Calculated properties

Sn5ZnSe6 [R3] by GLLB-SC -> harmonic average of the effective mass of holes over crystal directions 0.301 mₑ
ScCu2AlO4 [C2/m] by DFT-PBE (remark: doubtful) -> harmonic average of the effective mass of holes over crystal directions 1.083 mₑ
ordered Mg0.5Zn0.5O [Cm], +1% equibiaxial strain in (010) by DFT-PBEsol (remark: doubtful) -> harmonic average of the effective mass of holes over crystal directions 0.913 mₑ
HfTi3O8 [C2/m], +2.4% shear strain between [001] and [010] by GLLB-SC -> harmonic average of the effective mass of holes over crystal directions 2.528 mₑ
YInN2 [P3m1] by DFT-PBEsol (remark: doubtful) -> harmonic average of the effective mass of holes over crystal directions 0.442 mₑ
Pb2HfTiO6 [P4mm] by DFT-r2SCAN -> harmonic average of the effective mass of holes over crystal directions 0.534 mₑ
Pb2TiSiO6 [Fm-3m] by mBJ -> harmonic average of the effective mass of holes over crystal directions 0.519 mₑ
CdZnNb2Se7 [C2] by DFT-PBEsol -> harmonic average of the effective mass of holes over crystal directions 0.352 mₑ